{"compound": "amorphous phase of Si₂N₂O", "system": "reaction Si-N + NH3 → Si-NH2 + H-N of one molecule with one Si-N bond, at one 1.69 Å bond picked as typical, with the attacked Si bonded to 1 O and 3 N, and the leaving N to 3 Si at angles of 90° and 156° to the bond, at the transition state", "method": "r²SCAN+rVV10", "remark": "a learned potential made the glass; the attacked bond doesn't fully break; a higher saddle may lie on the way", "Si(attacked)–N(leaving) distance [angstrom]": 1.89, "internuclear distance r between the attacked silicon and the nitrogen of the attacking molecule [angstrom]": 1.84, "distance between the N of the molecule and the transferred H [angstrom]": 1.50, "internuclear distance r from the migrating H to the leaving-group N [angstrom]": 1.11}
{"compound": "amorphous silicon nitride with excess silicon and 13 at.% incorporated H (SiN:H, simulated as Si₅₂N₅₆H₁₆)", "system": "reaction Si-N + H2O → Si-OH + H-N of one molecule with one Si-N bond, at one 1.81 Å bond picked for a low product, with the attacked Si bonded to 1 H, 2 N and 1 Si, and the leaving N to 3 Si at angles of 107° and 133° to the bond, in the product", "method": "r²SCAN+rVV10", "remark": "the glass is a bond-switching model", "Si(attacked)–N(leaving) distance [angstrom]": 3.25, "internuclear distance r between the attacked silicon and the oxygen of the attacking molecule [angstrom]": 1.65, "distance between the O of the molecule and the transferred H [angstrom]": 4.95, "internuclear distance r from the migrating H to the leaving-group N [angstrom]": 1.03}